Calculated properties

orthorhombic Rb2PdF3Br in Amm2 | HISS (remark: doubtful) | electron effective mass: 1.42 m_e
Nb2Mo3Se10, W-for-Nb substitution (site 2 of 2) in a sheet, site fraction 1/4 | DFT (PBEsol) | lattice constant a: 3.315 Å | lattice constant b: 14.43 Å | height between the outermost atoms: 3.437 Å | mean distance from the doped site to its 6 nearest neighbours: 2.527 Å | change in area per atom: -1.040 %